{"compound": "orthorhombic N1 Sn1 V3", "space_group": "#63", "method": "DFT-r2SCAN", "ρλ figure of merit along the worst transport axis [×10⁻¹⁶ Ω m²]": 124}
{"compound": "Ca2NiCu", "space_group": "R3m", "method": "r2SCAN+rVV10", "ρλ figure of merit along the worst transport axis [×10⁻¹⁶ Ω m²]": 17.7}
{"compound": "orthorhombic As1 Ge1 Ni1", "space_group": "#31", "method": "DFT-r2SCAN", "ρλ figure of merit along the worst transport axis [×10⁻¹⁶ Ω m²]": 59.3}
{"compound": "rhombohedral Ag2 Sr4 Zn1", "space_group": "#166", "method": "DFT-r2SCAN", "ρλ figure of merit along the worst transport axis [×10⁻¹⁶ Ω m²]": 21.3}
{"compound": "rhombohedral As1 La1 Te1 Y1", "space_group": "#160", "method": "r2SCAN+rVV10", "ρλ figure of merit along the worst transport axis [×10⁻¹⁶ Ω m²]": 29.1}
{"compound": "YMg3Cu2", "space_group": "P63/mmc", "method": "DFT-r2SCAN", "ρλ figure of merit along the worst transport axis [×10⁻¹⁶ Ω m²]": 13.6}
{"compound": "La4PTe3", "space_group": "R-3m", "method": "r2SCAN+rVV10", "ρλ figure of merit along the worst transport axis [×10⁻¹⁶ Ω m²]": 38.4}
{"compound": "La8RhGa2", "space_group": "C2/m", "method": "DFT-r2SCAN", "ρλ figure of merit along the worst transport axis [×10⁻¹⁶ Ω m²]": 30.7}
{"compound": "orthorhombic La4 S1 Sb2 Te1", "space_group": "#74", "method": "r2SCAN+rVV10", "ρλ figure of merit along the worst transport axis [×10⁻¹⁶ Ω m²]": 29.6}
{"compound": "BiPd2O4", "space_group": "P-1", "method": "DFT-r2SCAN", "ρλ figure of merit along the worst transport axis [×10⁻¹⁶ Ω m²]": 289}
{"compound": "hexagonal Ba1 Cu1 P1", "space_group": "#194", "method": "DFT-r2SCAN", "ρλ figure of merit along the worst transport axis [×10⁻¹⁶ Ω m²]": 179}
{"compound": "Mg5Zn4", "space_group": "P63/mcm", "method": "DFT-r2SCAN", "ρλ figure of merit along the worst transport axis [×10⁻¹⁶ Ω m²]": 11.7}
{"compound": "trigonal Nb2 O9 Sr3 Ti1", "space_group": "#164", "method": "r2SCAN+U", "ρλ figure of merit along the worst transport axis [×10⁻¹⁶ Ω m²]": 19.0, "current spin polarisation P [%]": 5}
{"compound": "rhombohedral C2 Mo1 Sc1", "space_group": "#166", "method": "DFT-r2SCAN", "ρλ figure of merit along the worst transport axis [×10⁻¹⁶ Ω m²]": 11.6}
{"compound": "tetragonal Ag1 Ga2 Zr2", "space_group": "#127", "method": "DFT-r2SCAN", "ρλ figure of merit along the worst transport axis [×10⁻¹⁶ Ω m²]": 29.1}
{"compound": "ScNi2Pd", "space_group": "P4/mmm", "method": "DFT-r2SCAN", "ρλ figure of merit along the worst transport axis [×10⁻¹⁶ Ω m²]": 12.2, "current spin polarisation P [%]": -4}